Computed values

Ti8Al3 (C2/m), neutral Al vacancy (next to 12 Ti), 33-atom cell by r2SCAN+rVV10 => mean density of states in a window of roughly ±0.4 eV centred on E_F 1.040 states/eV per atom
NbSe2 (Cm), As substituting for Se (site 2 of 2), 1 in 24 by r2SCAN+D3(BJ) (remark: doubtful: the cells may differ in a second way, such as a distortion that only some of them made, so their differences needn't come from the stated change) => mean density of states in a window of roughly ±0.4 eV centred on E_F 0.625 states/eV per atom
trigonal Ni6AuAg3In2 (No. 156), neutral interstitial gold, 36-atom cell by DFT (LDA) => mean density of states in a window of roughly ±0.4 eV centred on E_F 1.028 states/eV per atom
monoclinic Sc2MnCo2Al (No. 12) by optB86b-vdW => mean density of states in a window of roughly ±0.4 eV centred on E_F 1.030 states/eV per atom, spin polarisation near the Fermi level -13.31 %, maximum atom-resolved spin moment 2.017 Bohr magnetons
Sc12TiAl3 (P4/mmm), neutral Al vacancy (site 1 of 2), 32-atom cell by DFT (r2SCAN) => mean density of states in a window of roughly ±0.4 eV centred on E_F 1.429 states/eV per atom
rhombohedral Ta2Mo3Fe (No. 166) by DFT (r2SCAN) => mean density of states in a window of roughly ±0.4 eV centred on E_F 0.743 states/eV per atom, spin polarisation near the Fermi level 13.84 %, maximum atom-resolved spin moment 2.725 Bohr magnetons
hexagonal Mg2CoSn (No. 194), indium atom occupying a tin lattice site, 1 in 8 by r2SCAN+SOC => mean density of states in a window of roughly ±0.4 eV centred on E_F 0.665 states/eV per atom
tetragonal La2Fe2GeSi (No. 99) by HISS => mean density of states in a window of roughly ±0.4 eV centred on E_F 0.619 states/eV per atom
hexagonal Ba4CaAl5Sn (No. 187) by DFT (r2SCAN) (remark: doubtful) => mean density of states in a window of roughly ±0.4 eV centred on E_F 0.303 states/eV per atom
tetragonal TiMn2Al (No. 123), rhenium atom occupying a manganese lattice site, 1 in 16 by SOGGA => mean density of states in a window of roughly ±0.4 eV centred on E_F 0.718 states/eV per atom, spin polarisation near the Fermi level -49.77 %, cell spin magnetic moment 22.7 Bohr magnetons, maximum atom-resolved spin moment 1.869 Bohr magnetons
tetragonal Sc12In3Sn (No. 123), silicon atom occupying an indium lattice site (site 1 of 2), 1 in 6 by DFT (r2SCAN) (remark: doubtful: the average over energy may be far from the value at the Fermi level itself, and can even change the other way) => mean density of states in a window of roughly ±0.4 eV centred on E_F 1.441 states/eV per atom
V2FeGa (Ama2) by SOGGA11 => mean density of states in a window of roughly ±0.4 eV centred on E_F 0.780 states/eV per atom
Zr4In2N (I41/amd) by r2SCAN+D3(BJ)-ATM+SOC => mean density of states in a window of roughly ±0.4 eV centred on E_F 0.569 states/eV per atom
L12 Fe3Ge, bismuth atom occupying an iron lattice site, 4.17% Bi by hybrid DFT (HSE06) => mean density of states in a window of roughly ±0.4 eV centred on E_F 0.300 states/eV per atom, spin polarisation near the Fermi level -16.12 %, cell spin magnetic moment 67.38 Bohr magnetons, maximum atom-resolved spin moment 3.143 Bohr magnetons
V2CoPd (P4/mmm), Ag substituting for Pd, 1 in 8 by SG4 => mean density of states in a window of roughly ±0.4 eV centred on E_F 1.101 states/eV per atom
monoclinic molybdenum monoboride (No. 15) by AM05 => mean density of states in a window of roughly ±0.4 eV centred on E_F 0.436 states/eV per atom
Ba2Ga3Sn5 (C222) by DFT (PBEsol) => mean density of states in a window of roughly ±0.4 eV centred on E_F 0.443 states/eV per atom
monoclinic Zr4SiC2 (No. 11), neutral silicon-on-carbon antisite, 28-atom cell by r2SCAN+D3(BJ)-ATM => mean density of states in a window of roughly ±0.4 eV centred on E_F 0.441 states/eV per atom
orthorhombic CoNiSi (No. 62) by vdW-DF-cx => mean density of states in a window of roughly ±0.4 eV centred on E_F 0.788 states/eV per atom
BaCaMg4Bi4 (Cmmm) by DFT (PBEsol) => mean density of states in a window of roughly ±0.4 eV centred on E_F 0.131 states/eV per atom
orthorhombic Ti3Fe (No. 63), neutral titanium vacancy (15-fold site), 24-atom cell by SG4 => mean density of states in a window of roughly ±0.4 eV centred on E_F 1.287 states/eV per atom
La2Au4GaGe3 (C222), As substituting for Ge (4-fold site), 1 in 9 by DFT (PBEsol) => mean density of states in a window of roughly ±0.4 eV centred on E_F 0.363 states/eV per atom
tetragonal MnIr3 (No. 139), neutral interstitial boron, 32-atom cell by r2SCAN+rVV10 => mean density of states in a window of roughly ±0.4 eV centred on E_F 0.799 states/eV per atom, spin polarisation near the Fermi level -1.62 %, cell spin magnetic moment 1.249 Bohr magnetons, maximum atom-resolved spin moment 3.500 Bohr magnetons
hexagonal CaYPd4Al2 (No. 187), tantalum atom occupying an yttrium lattice site, 1 in 4 by hybrid DFT (HSE06) => mean density of states in a window of roughly ±0.4 eV centred on E_F 0.430 states/eV per atom